Compound & Space group & System & measured & Method & Result \\
\hline
MnAlTi5TaO16 & Cmm2 & (100) slab, on: anion & - & r2SCAN+U & E_ads(H) on an anion -2.93 eV \\
IrN3F3 & P2_12_12_1 & - & - & r2SCAN+rVV10 & bulk modulus B 21 GPa \\
Na8HgTe4 & P4/mmm & - & - & a fit to the RPA's screening (on r2SCAN's bands) & screening parameter μ 1.02 Å⁻¹ \\
Be2GaGeSiN5 & C222 & - & - & DFT (r2SCAN) & magnetization M 0.0 Bohr magnetons per atom \\
Ag3TaO4 & C2/c & - & - & hybrid DFT (HSE06) & calculated bandgap energy 2.1 eV \\
NaCrV4O12 & P-1 & - & - & r2SCAN+U & magnetization M 0.0 Bohr magnetons per atom \\
Ac3AsS2 & I4/mmm & - & - & DFT (r2SCAN) & E_f -2.1 eV atom⁻¹ \\
SrCa3N2F2 & P2/c & (010) slab & - & DFT (r2SCAN) & ionization potential (semilocal DFT) 1.79 eV; semi-local DFT electron affinity (EA) -0.48 eV \\
iridium diarsenide & Fdd2 & temperature: 300, doping: 20 & - & r2SCAN's bands with HSE06's correction to the gap (with spin-orbit coupling) & calculated bandgap including spin-orbit coupling (negative if the bands overlap) 0.91 eV \\
Cs2NaGdHF5 & Amm2 & (011) slab & - & DFT (r2SCAN) & surface energy γ 0.3 J/m² \\
CaLaAlGeO6 & R3 & - & - & DFT (r2SCAN) & E_f -3.1 eV atom⁻¹ \\
InGeSe & R-3m & - & - & r2SCAN+rVV10 & E_f -0.4 eV atom⁻¹ \\
LiBeNbO3 & P3m1 & - & - & DFT (r2SCAN) & mass density 4.96 g cm⁻³; energy above the convex hull of competing phases 74 meV/atom; energy of cohesion 6.05 eV atom⁻¹ \\
Mg4NbRh4Ga & Amm2 & - & - & DFT (r2SCAN) & magnetization M 0.0 Bohr magnetons per atom \\
K5(CN2)2Br & I4/mmm & - & - & hybrid DFT (HSE06) & calculated bandgap energy 3.8 eV \\
Hf3PbB5 & P-6m2 & - & - & DFT (r2SCAN) & E_f -0.9 eV atom⁻¹ \\
caesium fluoride & P6_3/mmc & - & CsF (rock salt, Fm-3m): formation enthalpy -127 kcal/mol, or -2.75 eV/atom & DFT (r2SCAN) & E_f -2.9 eV atom⁻¹ \\
Ni3Pt7B & P3m1 & - & - & DFT (r2SCAN) & mass density 17.19 g cm⁻³; energy above the convex hull of competing phases 50 meV/atom; energy of cohesion 5.57 eV atom⁻¹; electronic DOS g(E_F) 0.54 per eV per atom \\
Y2Pd & I4/mcm & (332) slab & - & DFT (r2SCAN) & work function 3.2 eV \\
Li6Be2O5 & P-1 & - & - & DFT (r2SCAN) & magnetization M 0.0 Bohr magnetons per atom \\
HgW2Se2S2 & Pm & - & - & hybrid DFT (HSE06) & calculated bandgap energy 0.6 eV \\
LiCa2Mg12Ni4AlO20 & Cm & - & - & r2SCAN+U+rVV10 & abs(E_v↑ − E_v↓) 0.00 eV; energy separation between the highest and second-highest valence bands at the VBM k-point 0.21 eV \\
BaSrI4 & P212121 & - & - & r2SCAN+rVV10 & mass density 4.66 g cm⁻³; energy above the convex hull of competing phases 22 meV/atom; energy of cohesion 3.66 eV atom⁻¹ \\
AlVO3 & R-3 & - & - & r2SCAN+U & E_f -2.9 eV atom⁻¹ \\
SrTaO3 & I4/mcm & (114) slab & - & DFT (r2SCAN) & surface energy γ 1.1 J/m² \\
AlSeI & Pnma & - & AlSeI (monoclinic, P21/m): density 3.3 g/cm³ & r2SCAN+rVV10 & mass density 4.12 g cm⁻³; energy above the convex hull of competing phases 18 meV/atom; energy of cohesion 3.52 eV atom⁻¹ \\
Li2MgCl4 & Imma & (101) slab & - & r2SCAN+rVV10 & ionisation energy 7.5 eV \\
Ni3BeSi2 & P-3m1 & hydrogen interstitial (H_i) & - & DFT (PBEsol) & binding energy of a single interstitial H atom -1.17 eV; excess volume of the cell with one added H atom over the pristine cell 3.6 Å³; M_tot(host cell + one H atom) − M_tot(host cell) 0.00 μB \\
RbLa4Sb3S2 & R3m & - & - & the study of doping limits (r2SCAN+rVV10, against HSE06's band edges) & n-type doping limit below the CBM -0.73 eV \\
La2TiO5 & Pnma & - & - & evGW0 & calculated bandgap energy 6.2 eV \\
CoSn3 & Cmmm & - & CoSn3 (phase not stated): Young's modulus 98.5 GPa & DFT (r2SCAN) & rigidity modulus 17 GPa; E-modulus 47 GPa \\
KRh2Sb2 & I4/mmm & - & - & r2SCAN+rVV10 & mass density 6.61 g cm⁻³; energy above the convex hull of competing phases -15 meV/atom; energy of cohesion 4.16 eV atom⁻¹; electronic DOS g(E_F) 0.34 per eV per atom \\